First-principles data

Within HSE06 hybrid DFT, the (110) surface of AgPtGaO4 (space group Imma, orthorhombic) (terminated by a half layer of Ag over 2 O, from the bulk band edges) is found to have an electron affinity of 3.8 eV.
Within r²SCAN+rVV10, Ta6TeSe2 (space group C2/m, monoclinic) is found to have an E_exfol of 29.5 meV/Å^2, an exfoliation energy per atom of 57 meV atom⁻¹, a Fermi-level DOS of the isolated layer of 0.62 per eV per atom, a work function of the layer of 3.77 eV and a layer height h from lowest to highest nucleus of 7.94 Å.
Sb in dilute solid solution in Co2Si (space group Pnma, orthorhombic) was studied in r2SCAN meta-GGA (remark: it replaces Si; with a chemical potential of -0.96 eV for the replaced atom), where its heat of solution with respect to the pure elemental solute equals 1.40 eV.
Within r2SCAN meta-GGA, the (001) surface of RuZn3 (space group I4/mmm, tetragonal) (terminated by a half layer of Zn over Zn) is found to have a μ_loc (topmost Ru atoms) of 0.70 Bohr magnetons.